Calculated properties

Task: estimate the TM result for orthorhombic Li2SiTe3 [Imm2].
Answer: hole mass (harmonic mean over directions) 0.707 m_e

Task: estimate the r²SCAN result for rhombohedral ordered Ga0.2Al0.8P0.2Sb0.8 [R3m].
Answer: hole mass (harmonic mean over directions) 0.186 m_e